Computed values

With HSE06 hybrid DFT, we obtain for Cd substituting for Sc (site 1 of 2) in Sc2InAlN4 (I-4m2) (1 in 8) a calculated energy separation between the highest filled and lowest empty states of 0.000 eV and a highest spin moment of any atom of 0.092 μ_B. Calculations on the point defect N_{O} (site 1 of 3) in Ta2O5 (#65) (site fraction 1/20) with HSE06@PBE yield a calculated energy separation between the highest filled and lowest empty states of 2.101 eV, a net spin magnetisation per cell of 1 μ_B and a highest spin moment of any atom of 0.265 μ_B. Calculations on In2Ga2AsSb3 (#1) with WC yield a calculated energy separation between the highest filled and lowest empty states of 0.036 eV. Calculations on a neutral Sb-on-Al antisite (site 4 of 6) in Al2AsSb (P1) (24-atom cell) with DFT (PBEsol) yield a calculated energy separation between the highest filled and lowest empty states of 0.000 eV. With DFT-LDA, we obtain for the neutral point defect Li_{i} in Se (#152) (27-site supercell) a calculated energy separation between the highest filled and lowest empty states of 0.000 eV. Calculations on the point defect Si_{Ga} in AgGaNBr (#160) (site fraction 1/7) with DFT (PBEsol) yield a calculated energy separation between the highest filled and lowest empty states of 0.000 eV. With HSE06 hybrid DFT, we obtain for the point defect N_{O} (next to 3 Cd and 3 Mg) in Mg2CdO3 (#164) (site fraction 1/12) a calculated energy separation between the highest filled and lowest empty states of 0.000 eV. Calculations on the point defect Si_{Ga} in CuPt-ordered InGaAs2 (#160) (site fraction 1/7) with r2SCAN meta-GGA yield a calculated energy separation between the highest filled and lowest empty states of 0.000 eV.